First-principles data

| crystal | symmetry | method | result |
|---|---|---|---|
| yttrium oxytelluride (Y2O2Te) | P63/mmc | r²SCAN shifted to the HSE06 gap | static index of refraction (electronic only) 2.44; electronic part of the relative permittivity (ε_el) 5.94; n(589 nm) 2.60; long-wavelength birefringence 0.096; birefringence at 589 nm 0.070; photon energy at which the direct absorption coefficient reaches 1 μm⁻¹ 2.32 eV |
| C3H3AgN2O3S | P21/c | r²SCAN+rVV10 shifted to the HSE06 gap | static index of refraction (electronic only) 1.77; electronic part of the relative permittivity (ε_el) 3.15; n(589 nm) 1.80; long-wavelength birefringence 0.179; birefringence at 589 nm 0.193; Abbe no. 42 |